HF-covered hydroxylated anatase TiO₂(001) (terminal OH density 4.7 nm⁻², HF coverage 4.7 nm⁻²), cell area 1.28 nm² by r²SCAN+rVV10 (remark: a rebuilt layer, which a real surface needn't reach; from a provisional projection) => mean ICOHP of the intact back bonds to Ti after the modification (surface O bonded to 1 H of the added atoms) -4.34 eV